Computed values

amorphous Si2N2O surface model with NH2, OH and NH groups at respective areal densities of 1.7, 3.4 and 3.4 nm⁻², HfCl4 adsorbed on a full inhibitor layer of (dimethylamino)trimethylsilane (bound by SiMe3(NMe2) + H* → SiC3H9* + C2H7N; 2.5 per nm²), less one molecule per cell,, 1.18 nm² supercell / transition-state theory on r2SCAN+rVV10 (remark: not checked against measurements; one patch of a glass that a learned potential made; the slab has a lower form; with estimated vibrations) / Arrhenius parameter Ea of molecular desorption at 250 °C 1.09 eV / lg(A/s⁻¹) for desorption of the undissociated molecule, T = 250 °C 18.5 / log10 k_des (k_des in s⁻¹) for desorption of the intact molecule at 150 °C 5.5 / log10 k_des (k_des in s⁻¹) for desorption of the intact molecule at 250 °C 8.0 / log10 k_des (k_des in s⁻¹) for desorption of the intact molecule at 350 °C 9.7
short-circuited Pt(111)/wurtzite Al0.67Sc0.33N(0001)/Pt(111) capacitor, 8 cation planes thick, ordered alloy with zigzag chains of the rarer cation, at -1% biaxial strain, fcc Pt strained to fit the film, abrupt single-domain model, planes counted from the interface that the polarization points away from / r2SCAN+rVV10 (remark: not checked against measurements) / cation ⟨q_Bader⟩ in cation layer 7 2.23 e / cation ⟨q_Bader⟩ in cation layer 8 2.18 e
electron-impact ion-pair formation from gas-phase TeO(OH)2 yielding TeO(OH)⁺ and OH⁻ / r2SCAN-D4//ωB97X-D3(BJ) (remark: not checked against measurements) / 0 K thermochemical threshold energy 10.21 eV
low-density amorphous structure of InGaZnO4 at 5.53 grams per cubic centimetre, Ga atom (bonded to 6 O at 1.85 to 2.31 Å), defect-free quenched configuration #7 / r²SCAN (remark: such values missed their lab check; a learned potential made the glass; the sign means little, as η is near 1) / NQCC C_Q for Ga-71 30.0 MHz / quadrupolar asymmetry parameter ηQ 0.98
elemental silicon (space group Fd-3m, #227), ordered alloy with Sn substituting for 1 of 8 Si atoms, P-43m Si7Sn cell, zero net charge, [111] tensile loading, transverse and shear stresses relaxed / GGA-PBEsol (remark: not checked against measurements; earlier instabilities weren't tested) / theoretical tensile strength, taken at the first true-stress peak 17.4 GPa / critical engineering strain εc at peak tensile stress 17.5 % / solute-induced relative change in the host's ideal strength in tension -14.2 %
process H2O + GeF(GeH3)3 → GeH4 + GeF(OH)(GeH3)2 in the aqueous phase, 1 molar in pure water, molecules treated as undissociated, explicit solvent omitted / LC-ωPBE-D3(BJ)/SMD//B3LYP-D4 (remark: checked against only a few measurements) / Gibbs free energy of reaction at 25 °C -7.8 kJ/mol
gas-phase reaction Zr(NCO)4 → Zr(NCO)3 + NCO / ωB97M-V//PBE0-D3(BJ) (remark: not checked against measurements) / bond dissociation enthalpy (BDE) at 298 K 493.7 kJ/mol / ΔrG (298 K, 1 bar) 440 kJ/mol / ΔrG (500 K, 1 bar) 402 kJ/mol / ΔrG (700 K, 1 bar) 364 kJ/mol
elemental rhodium (space group Fm-3m, #225), substrate-free layer, 1.21 nm thick, parallel to the (110) plane, slab of 9 atomic layers, ordered O adlayer (9.8 atoms/nm²) on the top surface / RPBE on rescaled r2SCAN geometries (remark: functionals differ widely on its moments) / largest local magnetic moment on any atom 0.00 μB
ordered Hf0.5Zr0.5O2 (space group Pc, #7), W incorporated on the Hf sublattice adjacent to a vacancy on the Hf sublattice (W_{Hf}–V_{Hf}), ordered phase of the alloy, minimum-energy defect configuration at each q / DD-r2SCAN (remark: the supercell may bias an open shell's anisotropy; not checked against measurements) / lowest eigenvalue of the elastic dipole tensor in charge state -3, with the Fermi level at the VBM (positive for lattice expansion) 1.2 eV / elastic dipole P_mid (intermediate eigenvalue, positive for outward expansion of the crystal), charge -3, EF = VBM 11.0 eV / P1 in the -3 charge state for EF = Ev (elastic dipole principal values ordered P1 ≥ P2 ≥ P3, positive for dilatation of the crystal) 12.6 eV
amorphous HfO2 with 6.7 OH groups/nm², C atom (in C2F3O2; bonded to 2 O and C) of reacted CF3COOH (split into C2F3O2 (on Hf) and H (on O)), 0.84 nm⁻² coverage / PBEsol ΔSCF on r2SCAN+rVV10 geometries (remark: not checked against measurements; one small patch, and a learned potential made the glass; other products may be lower; less sure, as electrons probably drifted into a level that the hole pulls down) / chemical shift ΔEb of the carbon 1s binding energy relative to carbon bonded to 2 oxygen atoms and to carbon in CF3COOH vapour -2.90 eV
amorphous SiO2 with 4.1 OH/nm², reaction O-H* + AlMe2(OiPr) → O-AlMe(OiPr)* + CH4 (AlMe2(OiPr) = isopropoxodimethylaluminium) at a full inhibitor layer of (dimethylamino)trimethylsilane (bound by SiMe3(NMe2) + H* → SiC3H9* + C2H7N; 2.8 per nm²), less one molecule per cell,, 1.45 nm² supercell / optB88-vdW//r2SCAN+rVV10 (remark: not checked against measurements; one patch of a glass that a learned potential made; the slab has a lower form) / ΔE_rxn (separated reactants → adsorbed products) -2.20 eV
an isolated pair of neutral Ga and Hg atoms, lowest electronic state found, classical scattering by the repulsive part of the potential, by centre-of-mass energy / scalar-relativistic CCSD(T) (remark: not checked against measurements) / diffusion cross section at 100 eV 4.82 Å² / diffusion cross section at 300 eV 3.13 Å²